First-principles data

Compound & Space group & System & Method & Remark & Calculated electronic band gap [eV] & measured \\
\hline
tetragonal Ba$_{2}$SrSn$_{3}$O$_{9}$ (barium strontium tin oxide) & P4/mmm, No. 123 & - & DFT (r2SCAN) & - & 1.74 & - \\
orthorhombic Ba$_{3}$ZrTi$_{2}$O$_{9}$ (barium zirconium titanium oxide) & Pmm2, No. 25 & +1.12% shear, axes [100] and [010] & DFT (r2SCAN) & doubtful: the cell may not be fully relaxed & 2.57 & - \\
orthorhombic Cd-Zr-Ni-In compound CdZrNi$_{2}$In & Cmmm, No. 65 & uniaxial strain ∥ [001]: +0.5% & DFT (r2SCAN) & - & 0.00 & - \\
trigonal GaBPSb & P3m1, No. 156 & - & GW (G0W0@PBE) & - & 1.23 & - \\
trigonal TiTaNbC$_{3}$ (titanium tantalum niobium carbide) & P$\bar{3}$m1, No. 164 & - & DFT (LDA) & - & 0.00 & - \\
monoclinic ordered AgBiS$_{1.5}$Te$_{1.5}$ & Cm, No. 8 & - & DFT (PBEsol) & doubtful: the gap is so narrow that the bands may be crossed or inverted & 0.02 & - \\
TaNbIr2 & P4/mmm & +0.8% biaxial strain in the (001) plane & DFT (PBEsol) & - & 0.00 & - \\
HfO2 & P6422 & at 4 GPa & WC & - & 4.39 & HfO2 (monoclinic, P21/c) at ambient pressure: band gap 5.7 eV \\